First-principles data

crystal; symmetry; system; theory; remark; ballistic Landauer conductance per width [G₀/nm]; ballistic conductance per unit cross-sectional area [×10¹⁵ S/m²]; specific ballistic conductance (G/A) divided by its bulk value; ratio of electrical conductivity to that of the bulk for a common constant relaxation time
Ir; Fm-3m; free-standing (111) nanofilm (thickness 1.11 nm), 5 atomic layers, with 7.8 N atoms/nm² adsorbed in an ordered layer on the top face, 300 K, current along [1-21]; DFT-r2SCAN; "not checked against measurements; the adsorbed layer is unstable against desorbing as molecules"; 21.7; 1.51; 0.760; 0.513